Simulation summary

[r2SCAN meta-GGA] cubic Rh2CuGa in Fm-3m, cubic: plasma frequency = 6.01 eV, rms Fermi velocity = 4.84 ×10⁵ m/s, resistivity times mean free path = 7.28 ×10⁻¹⁶ Ω m²
[r2SCAN meta-GGA] orthorhombic Sc2MnFe2 in Pmmn, orthorhombic: plasma frequency = 1.94 eV, rms Fermi velocity = 1.83 ×10⁵ m/s, resistivity times mean free path = 27.6 ×10⁻¹⁶ Ω m², lowest plasma frequency = 1.35 eV, highest plasma frequency = 2.64 eV, resistivity times mean free path along best axis = 17.9 ×10⁻¹⁶ Ω m²
[r2SCAN meta-GGA] rhombohedral BiZrS2 in R-3m, rhombohedral: plasma frequency = 5.13 eV, rms Fermi velocity = 7.11 ×10⁵ m/s, resistivity times mean free path = 14.4 ×10⁻¹⁶ Ω m², lowest plasma frequency = 4.32 eV, highest plasma frequency = 5.49 eV, resistivity times mean free path along best axis = 12.9 ×10⁻¹⁶ Ω m²
[r²SCAN+rVV10] triclinic RbAg2HfBr8 in P-1, triclinic: plasma frequency = 1.18 eV, rms Fermi velocity = 2.98 ×10⁵ m/s, resistivity times mean free path = 106 ×10⁻¹⁶ Ω m², lowest plasma frequency = 0.10 eV, highest plasma frequency = 2.02 eV, resistivity times mean free path along best axis = 36.4 ×10⁻¹⁶ Ω m²
[r2SCAN meta-GGA] Ti3Mn4P4 in Immm: plasma frequency = 2.42 eV, rms Fermi velocity = 2.28 ×10⁵ m/s, resistivity times mean free path = 20.4 ×10⁻¹⁶ Ω m², lowest plasma frequency = 2.16 eV, highest plasma frequency = 2.72 eV, resistivity times mean free path along best axis = 16.6 ×10⁻¹⁶ Ω m²
[r2SCAN meta-GGA] orthorhombic Mg2FeGa3 in Cmcm, orthorhombic: plasma frequency = 4.65 eV, rms Fermi velocity = 7.07 ×10⁵ m/s, resistivity times mean free path = 17.3 ×10⁻¹⁶ Ω m², lowest plasma frequency = 4.15 eV, highest plasma frequency = 5.17 eV, resistivity times mean free path along best axis = 15.2 ×10⁻¹⁶ Ω m²
[r2SCAN meta-GGA] Pd5Au4In in P4/mmm: plasma frequency = 5.16 eV, rms Fermi velocity = 8.01 ×10⁵ m/s, resistivity times mean free path = 15.8 ×10⁻¹⁶ Ω m², lowest plasma frequency = 4.81 eV, highest plasma frequency = 5.32 eV, resistivity times mean free path along best axis = 14.3 ×10⁻¹⁶ Ω m²
[r2SCAN meta-GGA] NdBe13 in Fm-3c: plasma frequency = 4.08 eV, rms Fermi velocity = 5.84 ×10⁵ m/s, resistivity times mean free path = 18.6 ×10⁻¹⁶ Ω m²
[r2SCAN meta-GGA] Ti4WCo5 in P4/mmm: plasma frequency = 3.58 eV, rms Fermi velocity = 3.45 ×10⁵ m/s, resistivity times mean free path = 14.4 ×10⁻¹⁶ Ω m², lowest plasma frequency = 2.61 eV, highest plasma frequency = 3.98 eV, resistivity times mean free path along best axis = 11.7 ×10⁻¹⁶ Ω m²
[r2SCAN meta-GGA] tetragonal Ni3Ga2Al in P4/mmm, tetragonal: plasma frequency = 6.92 eV, rms Fermi velocity = 7.37 ×10⁵ m/s, resistivity times mean free path = 7.72 ×10⁻¹⁶ Ω m², lowest plasma frequency = 6.59 eV, highest plasma frequency = 7.08 eV, resistivity times mean free path along best axis = 7.39 ×10⁻¹⁶ Ω m²
[r2SCAN meta-GGA] UCo3B2 in P6/mmm: plasma frequency = 3.65 eV, rms Fermi velocity = 3.85 ×10⁵ m/s, resistivity times mean free path = 16.1 ×10⁻¹⁶ Ω m², lowest plasma frequency = 2.29 eV, highest plasma frequency = 5.43 eV, resistivity times mean free path along best axis = 7.74 ×10⁻¹⁶ Ω m²
[r2SCAN meta-GGA] monoclinic Mg5Pt2Ga5 in C2/m, monoclinic: plasma frequency = 5.31 eV, rms Fermi velocity = 8.40 ×10⁵ m/s, resistivity times mean free path = 15.6 ×10⁻¹⁶ Ω m², lowest plasma frequency = 4.56 eV, highest plasma frequency = 5.93 eV, resistivity times mean free path along best axis = 13.0 ×10⁻¹⁶ Ω m²